Simulation summary

Compound	Symmetry	Case	Theory	Result
pyrochlore In2Si2O7	-	Ga atom occupying a Si lattice site (GaSi), substitution level 1/8	HSE06	calculated max. energy gap near E_F 3.120 eV; calculated highest occupied to lowest unoccupied eigenvalue gap 0.000 eV; total spin moment per cell 1 μ_B; maximum atom-resolved spin moment 0.191 μ_B
BiSb3Se6	Cm	Si substituting for Sb (site 3 of 3), 1 in 9	HSE06	calculated max. energy gap near E_F 0.344 eV; calculated highest occupied to lowest unoccupied eigenvalue gap 0.344 eV; total spin moment per cell 0.998 μ_B; maximum atom-resolved spin moment 0.216 μ_B
K3VO4	I-42m	(100) surface, 13.9 Å film	HISS	calculated E_g 4.95 eV
W5Nb4	I4/mmm, No. 139	(1 0 0)-oriented surface, d_slab = 9.6 Å	r2SCAN	mean NN distance 2.687 angstrom; z_max − z_min of the slab's atomic positions 7.930 angstrom; minimum interatomic distance 2.526 angstrom
PdIrHf2	C2/m, No. 12	-	r2SCAN	minimum interatomic distance 2.682 angstrom
HgCs	P-1, No. 2	Au atom occupying a Hg lattice site (AuHg) (7-fold site), substitution level 1/16	PBEsol	DOS within ~0.4 eV of E_F 0.680 states/eV per atom
AgAuMg2	Fm-3m, No. 225	Li atom occupying a Mg lattice site (LiMg), substitution level 1/16	MS0	DOS within ~0.4 eV of E_F 0.263 states/eV per atom
ErLiS2	R-3m, No. 166	(11-20)-oriented surface, d_slab = 3.9 Å	PBEsol	ionization potential 5.40 eV